Calculated properties

OrbMol (a learned potential, on PBE0 structures) predicts that the insertion of CH(SH) into H3Si-SiH3 has a ΔE‡_ins of 12.04 kJ/mol, a net energy change from reactants to products of -321.44 kJ/mol and a triplet energy of the inserting species relative to its singlet of 87.66 kJ/mol.

CCSD(T) (PySCF, jul-cc-pV(D+d)Z) gives the insertion of Al(SiH3) into H3Si-SiH3 a ΔE‡_ins of 62.58 kJ/mol, a net energy change from reactants to products of -109.44 kJ/mol and a triplet energy of the inserting species relative to its singlet of 137.40 kJ/mol.